crystal  space group  functional  average volume per atom [Å³/atom]
monoclinic CsLuHfO4  P2/c  DFT-r2SCAN  19.2
cubic LiMnNiSi  F-43m  DFT-r2SCAN  11.6